a mean-field microkinetic model on optB88-vdW//rev-vdW-DF2 (worse than guessing on published processes) gives thermal CoCp2/O2 ALD of Co on Co(0001) (doses: 10 Pa for 2 s then 100 Pa for 10 s, with 5 s purges) (remark: this model missed its lab check; the growth of metal is probably false, as such processes give oxides; the model has no sink for the precursor's carbon, so any that stays limits growth; self-limited growth, with solid Co3O4 favoured) a net Co GPC at 300 °C of 1.9 atoms/nm².
r2SCAN on HSE06 geometries gives substitutional lead on the silicon site (Pb_Si) in β-Si3N4 (charge -1, spin 1/2, about Cs symmetry) (remark: this charge is never the stable one) a net unpaired spin on all nitrogen atoms combined of 0.65 electrons, a net unpaired spin on all lead atoms combined of 0.29 electrons and a net unpaired spin on all silicon atoms combined of 0.06 electrons.
DFT (r2SCAN) gives a Ga atom (bonded to 4 O; 3.09 Å from the defect) at interstitial H (charge -1; as H on metal; nearest metals Ga at 1.7 Å, Zn at 1.8 Å, Ga at 2.8 Å, Ga at 3.0 Å and Ga at 3.1 Å) in amorphous In-Ga-Zn oxide (In:Ga:Zn = 1:4:1) (remark: not checked against measurements; a learned potential made the glass; usually not the lowest form at this charge; without the cell's charged background, about 0.2 eV higher per unit of positive charge; with the core hole its sign may differ) a Ga 1s binding energy shift in the initial-state approximation, relative to the Ga mean in the pristine film of 0.26 eV and an initial-state gallium 1s core-electron binding energy minus that of the same atom without the defect of -0.02 eV.
BEEF-vdW on rev-vdW-DF2 geometries gives an ordered monolayer of the alkyne C20H38 (R-C≡CH → RCC* + ½ H2, R = octadecyl) on clean Ir(111) (5.24 molecules per nm², 1 per cell) (remark: not checked against measurements) a work function Φ of the uncoated substrate of 5.72 eV.
RPBE on r2SCAN geometries gives Ti in solid solution in Nb4N3 [I4/mmm] (rich limits set by the pure elements or spontaneous vacancies, ignoring other compounds) (remark: the same calculation in r2SCAN missed its lab check) an equilibrium Ea for Nb-vacancy-assisted diffusion from the ground-state site, Nb-rich of 4.61 eV and an activation energy for Nb-vacancy-mediated diffusion at equilibrium under N-rich conditions, referenced to the most stable site of 3.24 eV.
r2SCAN ΔSCF on r2SCAN+rVV10 geometries predicts that a surface O atom (bonded to H and Si, and to Ga of the adsorbate; level with the adsorbate-free surface's top heavy atom) beside the adsorbed product of the step O-Ga(NMe2)2* + H → O-Ga(NMe2)* + HNMe2 (earlier: Ga(NMe2)3 monomer binds at O-H and loses NMe2 as HNMe2) on α-cristobalite SiO2(101) with 4.9 Q³ silanols/nm² (coverage 0.61 per nm²) (remark: its lab check passed, but had no case like this; the product may have lower forms) has an O 1s binding energy (referenced to the vacuum level of the adsorbate-free surface, calibrated to one measured line) of 539.35 eV, an O 1s binding energy shift relative to the substrate peak of 1.38 eV, an initial-state O 1s chemical shift referenced to the substrate signal of 1.39 eV and a relaxation contribution to the O 1s chemical shift with respect to the substrate peak of -0.01 eV.
ωB97M-V//ωB97X-D3(BJ) gives the reactant complex of the gas-phase reaction Mo(MeCp)(CO)(NO) + C6H5OH → MoH(OC6H5)(MeCp)(CO)(NO) (singlet; second reactant: a molecular model of a phenolic hydroxyl; surface modeled: an oxidised carbon mask, or a resist) (remark: not checked against measurements) an enthalpy minus the summed enthalpies of the isolated reactants, all at 298 K of -108.5 kJ/mol.
RPBE gives one Ti adatom on the Ag(111) surface biaxially compressed by 3% (remark: not checked against measurements) an Ea for hopping along the fast-diffusion direction of 0.002 eV.
hybrid DFT (HSE06) predicts that a nitrogen–gold defect pair (N_Si–Au_Si) in diamond cubic Si (net spin 1 μB at charge +1 and 2 μB at charge 0) (remark: the spin is unsure; such barriers missed their lab check, and real ones can be far lower) has a ΔEb for e⁻ capture (Marcus), initial charge state +1 of 1.50 eV and a ΔEb for h⁺ capture (Marcus), initial charge state 0 of 0.02 eV.
DFT (r2SCAN) predicts that Cl trapped at a vacancy of O in IrO2 [P42/mnm] (remark: not checked against measurements) has a log10 of the vacancy concentration per host atom required to trap 50% of the Cl at 100 °C of -89.9, a log10 of the vacancy concentration per host atom required to trap 50% of the Cl at 400 °C of -49.6 and a log10 of the vacancy concentration per host atom required to trap 50% of the Cl at 800 °C of -30.9.
r2SCAN on r2SCAN+rVV10 geometries predicts that intact adsorbed AlCl3 on AlN(0001) with 3/4 ML of F (1 ML = one per top-layer Al atom) (coverage 1.00 per nm²) (remark: the slab has an unscreened polarization field; partly dissociated, with a bond stretched by over 18%; at best metastable, as a reacted form is lower; a bond of the surface opens) has an adsorption-induced vacuum level shift ΔE_vac (relative to the surface without adsorbate) of 0.86 eV.
TASK on r2SCAN+rVV10 geometries predicts that a short-circuited W(110)/ZrO2(001)/W(110) capacitor with a polar Pca2_1 film (8 cation planes thick, bcc W strained to fit the film, abrupt single-domain model, polarization counted from cubic fluorite, with 1/2 O removed for each outermost cation at its top interface, polarized toward the top interface) (remark: not checked against measurements) has an out-of-plane E-field in the film (negative if depolarizing) of -1.2 MV/cm.
ωB97X-D3(BJ) predicts that the reactant complex (RC) for the ligand-exchange reaction HfHF3 + AlH3 → HfH2F2 + AlH2F in the gas phase (singlet) has a H-Al MBO (additional reactant–reactant bond) of 0.63 and a net Hirshfeld charge on the first reactant moiety of -0.10 e.
PBE0-D3(BJ) on r2SCAN+rVV10 geometries gives the reaction Hf-O + CH3OH → Hf-OCH3 + H-O of one molecule with one Hf-O bond in amorphous HfSiO4 network (at one 2.19 Å bond picked as typical, with the attacked Hf bonded to 7 O, and the leaving O to 1 Si and 2 Hf at angles of 87° and 136° to the bond) (remark: barely checked against measurements; a learned potential made the glass; other bonds change too; probably about 0.2 eV too low, to judge by coupled cluster on molecules; the search is unsure in glasses with a metal; includes the molecule's move from another atom, where it may react more easily; the attacked bond doesn't fully break) an activation energy relative to the molecule's lowest-energy state next to the bond of 3.07 eV.
DFT (r2SCAN) gives vacancy-assisted gold migration in VN [P-6m2] (on V's site, paired with a vacancy of V) (remark: not checked against measurements; a structure wasn't relaxed in its final electronic state) an impurity–vacancy binding energy (positive if attractive) of 0.89 eV.
LAK on r2SCAN geometries predicts that a Ga atom (bonded to 4 O; 3.03 Å from the defect) at an O vacancy (charge +2; the missing O was bonded to 1 In and 3 Ga; nearest metals Ga at 2.2 Å, Ga at 2.3 Å, Ga at 2.3 Å, In at 2.7 Å and Ga at 3.0 Å) in amorphous In-Ga oxide (In:Ga = 1:1) (remark: such values missed their lab check; a learned potential made the glass) has a C_Q(⁷¹Ga) of -13.1 MHz.